Computed values

Q: What does r2SCAN ΔSCF on r2SCAN+rVV10 geometries give for a Cl atom (in Cl2MoO; bonded to Mo, and to Ti of the surface; Cl-Mo 2.44 Å, Cl-surface Ti 2.58 Å) of reacted MoOCl4 (split into Cl2Mo (on Si and Ti), O (on Si and Ti) and 2 × Cl (on Ti)) on bare C54-phase TiSi2(001) (surface concentration Γ = 0.64 nm⁻²) (remark: not checked against measurements; the thin slab distorts; the surface is metastable, as it has a lower form; other products may be lower)?
A: The BE(Cl 2p3/2) + Φ(adsorbate-free surface) − BE(Cl 2p3/2, Cl bonded to Mo in MoOCl4 gas) is -3.73 eV, the Cl 2p3/2 BE shift, initial-state part (adsorbate-free surface WF added, reference: Cl bonded to Mo in gas-phase MoOCl4) is -1.57 eV and the Cl 2p3/2 BE shift due to final-state effects, referenced to Cl bound to Mo in MoOCl4 vapor (WF of the adsorbate-free surface added to the BE) is -2.16 eV.